{"formula": "CrGeTe2", "sg": "No. 58", "xc": "vdW-DF-cx", "net magnetic moment μ [Bohr magnetons per atom]": 1.00}
{"formula": "FePd", "sg": "No. 166", "case": "(11-20) face, 8.1 Å film", "xc": "DFT-PBE", "net magnetic moment μ [Bohr magnetons per atom]": 1.66}